hydroxylated rutile SnO2(110), with 4.7 terminal OH and 4.7 bridging OH per nm², after adsorbing 4.7 HF per nm² (1.29 nm² cell) was studied in r2SCAN+rVV10 (remark: from a provisional projection; sensitive to the slab's thickness), where its bond-averaged F-Sn ICOHP for added F atoms with Sn coordination number 1 equals -5.15 eV and its mean ICOBI per F–Sn bond, added F with 1 Sn neighbours equals 0.47.